{"compound": "a-SiO2 slab with 4.1 surface OH per nm²", "system": "reaction O-H* + Hf(NMe2)4 → O-Hf(NMe2)3* + HNMe2 (Hf(NMe2)4 = tetrakis(dimethylamido)hafnium) at a full inhibitor layer of dichlorodimethylsilane (bound by SiMe2Cl2 + H* → SiC2H6Cl* + HCl; 2.8 per nm²), less one molecule per cell,, 1.45 nm² cell, gas at 10 Pa", "method": "transition-state theory on optB88-vdW//r²SCAN+rVV10", "remark": "not checked against measurements; one patch of a glass that a learned potential made; the slab has a lower form; with estimated vibrations", "activation energy from the local Arrhenius slope for gaseous product desorption at 250 °C [eV]": 0.55, "lg(k_des/s⁻¹) for gaseous product desorption, T = 250 °C": 11.5}
{"compound": "a-Si3N4 with 4.3 F/nm² and 4.3 NH/nm²", "system": "reaction N-H* + Hf(NMe2)4 → N-Hf(NMe2)3* + HNMe2 (Hf(NMe2)4 = tetrakis(dimethylamido)hafnium), 1.16 nm² cell, gas at 10 Pa", "method": "transition-state theory on optB88-vdW//r²SCAN+rVV10", "remark": "not checked against measurements; its edge-sharing tetrahedra may be unusually reactive; one patch of a glass that a learned potential made; the slab has a lower form; with estimated vibrations", "activation energy from the local Arrhenius slope for gaseous product desorption at 250 °C [eV]": 0.85, "lg(k_des/s⁻¹) for gaseous product desorption, T = 250 °C": 9.4}
{"compound": "a-TiO2 slab with 4.1 surface OH per nm²", "system": "reaction O-H* + Hf(NMe2)4 → O-Hf(NMe2)3* + HNMe2 (Hf(NMe2)4 = tetrakis(dimethylamido)hafnium) at a full inhibitor layer of pyridine (bound by pyridine + H* → C5H6N*; 1.4 per nm²), 1.46 nm² cell, gas at 10 Pa", "method": "transition-state theory on HSE06-D3(BJ)//r²SCAN+rVV10", "remark": "not checked against measurements; includes a rearrangement of the surface; one patch of a glass that a learned potential made; the reference layer relaxed to a lower form; with estimated vibrations", "activation energy from the local Arrhenius slope for gaseous product desorption at 250 °C [eV]": 0.63, "lg(k_des/s⁻¹) for gaseous product desorption, T = 250 °C": 12.0}
{"compound": "W(110) (clean surface)", "system": "reaction [S]* + Mo(CO)6 → [S]Mo(CO)5* + CO at a full inhibitor layer of benzenethiol (bound by PhSH → C6H5* + S* + ½ H2; 2.0 per nm²), 1.48 nm² cell, gas at 10 Pa", "method": "transition-state theory on rev-vdW-DF2//r²SCAN+rVV10", "remark": "not checked against measurements; with estimated vibrations", "activation energy from the local Arrhenius slope for gaseous product desorption at 250 °C [eV]": 1.68, "lg(k_des/s⁻¹) for gaseous product desorption, T = 250 °C": 1.8}
{"compound": "hydroxylated monoclinic ZrO2(-111), with 4.5 bridging OH per nm²", "system": "reaction [C4H11O3P]* + Ru(tmm)(CO)3 → [C4H11O3P]Ru(tmm)(CO)2* + CO (Ru(tmm)(CO)3 = tricarbonyl(trimethylenemethane)ruthenium) at a full inhibitor layer of butylphosphonic acid (bound by BuPO3H2 + OH* → PC4H10O3* + H2O; 4.5 per nm²), 1.33 nm² cell, gas at 10 Pa", "method": "transition-state theory on ωB97M-V//r²SCAN+rVV10", "remark": "not checked against measurements; the reference layer relaxed to a lower form; the separated products may be too high; with estimated vibrations", "activation energy from the local Arrhenius slope for gaseous product desorption at 250 °C [eV]": 0.47, "lg(k_des/s⁻¹) for gaseous product desorption, T = 250 °C": 7.6}
{"compound": "a-HfO2 slab with 6.7 surface OH per nm²", "system": "reaction O-H* + Hf(OtBu)4 → O-Hf(OtBu)3* + tBuOH (Hf(OtBu)4 = tetrakis(tert-butoxo)hafnium), 2.39 nm² cell, gas at 10 Pa", "method": "transition-state theory on ωB97M-V//r²SCAN+rVV10", "remark": "not checked against measurements; includes a surface proton's move; one patch of a glass that a learned potential made", "activation energy from the local Arrhenius slope for gaseous product desorption at 250 °C [eV]": 0.82, "lg(k_des/s⁻¹) for gaseous product desorption, T = 250 °C": 11.2}
{"compound": "Si0.5Ge0.5(100), with OH on each dimer's Si and H on its Ge, on alternate sides of the row", "system": "reaction OH* + aniline → NHPh* + H2O, 1.22 nm² cell, gas at 10 Pa", "method": "transition-state theory on ωB97M-V//r²SCAN+rVV10", "remark": "not checked against measurements; one random arrangement of the alloy; with estimated vibrations", "activation energy from the local Arrhenius slope for gaseous product desorption at 250 °C [eV]": 0.55, "lg(k_des/s⁻¹) for gaseous product desorption, T = 250 °C": 11.1}
{"compound": "a-Al2O3 slab with 7.2 surface OH per nm²", "system": "reaction OH* + ethanedithiol → C2H5S2* + H2O (ethanedithiol = 1,2-ethanedithiol), 1.11 nm² cell, gas at 10 Pa", "method": "transition-state theory on ωB97M-V//r²SCAN+rVV10", "remark": "not checked against measurements; one patch of a glass that a learned potential made; the slab has a lower form", "activation energy from the local Arrhenius slope for gaseous product desorption at 250 °C [eV]": 0.45, "lg(k_des/s⁻¹) for gaseous product desorption, T = 250 °C": 12.6}
{"compound": "amorphous WO3 with 4.1 OH per nm² (a model of tungsten's native oxide)", "system": "reaction O-H* + Ru(EtCp)2 → O-Ru(EtCp)* + EtCpH (Ru(EtCp)2 = bis(ethylcyclopentadienyl)ruthenium) at a full inhibitor layer of butylphosphonic acid (bound by BuPO3H2 + OH* → PC4H10O3* + H2O; 1.4 per nm²), less one molecule per cell,, 1.46 nm² cell, gas at 10 Pa", "method": "transition-state theory on r²SCAN+rVV10", "remark": "not checked against measurements; one patch of a glass that a learned potential made; the separated products may be too high; with estimated vibrations", "activation energy from the local Arrhenius slope for gaseous product desorption at 250 °C [eV]": 0.80, "log10 of the frequency factor for desorption of the gaseous product in s⁻¹ at 250 °C": 19.6, "lg(k_des/s⁻¹) for gaseous product desorption, T = 250 °C": 11.9}
{"compound": "Mo(110) (clean surface)", "system": "reaction C5H7O2* + H2O → Hacac + OH* at a full inhibitor layer of acetylacetone (enol) (bound by Hacac → C5H7O2* + ½ H2; 3.3 per nm²), 1.54 nm² cell, gas at 10 Pa", "method": "transition-state theory on optB88-vdW//r²SCAN+rVV10", "remark": "r2SCAN+rVV10 missed its lab check on layers' densities and losses; the reference surface relaxed to a lower form; with estimated vibrations", "activation energy from the local Arrhenius slope for gaseous product desorption at 250 °C [eV]": 1.36, "lg(k_des/s⁻¹) for gaseous product desorption, T = 250 °C": 7.6}
{"compound": "a-Ta2O5 slab with 4.7 surface OH per nm²", "system": "reaction O-H* + Hf(NEtMe)4 → O-Hf(NEtMe)3* + HNEtMe (Hf(NEtMe)4 = tetrakis(ethylmethylamido)hafnium), 1.27 nm² cell, gas at 10 Pa", "method": "transition-state theory on optB88-vdW//r²SCAN+rVV10", "remark": "not checked against measurements; an upper limit; one patch of a glass that a learned potential made; the slab has a lower form", "activation energy from the local Arrhenius slope for gaseous product desorption at 250 °C [eV]": 1.03, "lg(k_des/s⁻¹) for gaseous product desorption, T = 250 °C": 8.4}
{"compound": "pristine TiN(100)", "system": "reaction [CH3O]* + Ru(PhEt)(Et-chd) → [CH3O]Ru(PhEt)* + Et-chd (Ru(PhEt)(Et-chd) = (1-ethyl-1,4-cyclohexadiene)(ethylbenzene)ruthenium) at a full inhibitor layer of trimethoxy(propyl)silane (bound by Si(nPr)(OMe)3 → SiC5H13O2* + CH3O*; 1.7 per nm²), 1.78 nm² cell, gas at 10 Pa", "method": "transition-state theory on optB88-vdW//r²SCAN+rVV10", "remark": "not checked against measurements; a spectator ligand has slipped on or left its metal; the separated products may be too high; with estimated vibrations", "activation energy from the local Arrhenius slope for gaseous product desorption at 250 °C [eV]": 0.96, "lg(k_des/s⁻¹) for gaseous product desorption, T = 250 °C": 5.2}
{"compound": "bare Cu(111)", "system": "reaction [C2H5O]* + HfCp(NMe2)3 → NMe2* + [C2H5O]Hf(C5H5)(NMe2)2 (HfCp(NMe2)3 = (cyclopentadienyl)tris(dimethylamido)hafnium) at a full inhibitor layer of ethanol (bound by EtOH → C2H5O* + ½ H2; 4.7 per nm²), less one molecule per cell,, 1.48 nm² cell, gas at 10 Pa", "method": "transition-state theory on r²SCAN+rVV10", "remark": "not checked against measurements; with estimated vibrations", "activation energy from the local Arrhenius slope for gaseous product desorption at 250 °C [eV]": 0.93, "log10 of the frequency factor for desorption of the gaseous product in s⁻¹ at 250 °C": 18.5, "lg(k_des/s⁻¹) for gaseous product desorption, T = 250 °C": 9.6}
{"compound": "a-InGaZnO4 slab with 6.9 surface OH per nm²", "system": "reaction [C4H9S]* + HfCl4 → Cl* + [C4H9S]HfCl3 at a full inhibitor layer of butanethiol (bound by BuSH + OH* → C4H9S* + H2O; 5.2 per nm²), 1.16 nm² cell, gas at 10 Pa", "method": "transition-state theory on optB88-vdW//r²SCAN+rVV10", "remark": "not checked against measurements; in the adsorbed product the ligand only bridges to the surface; one patch of a glass that a learned potential made; the separated products may be too high; the slab has a lower form; with estimated vibrations", "activation energy from the local Arrhenius slope for gaseous product desorption at 250 °C [eV]": 1.51, "lg(k_des/s⁻¹) for gaseous product desorption, T = 250 °C": 7.0}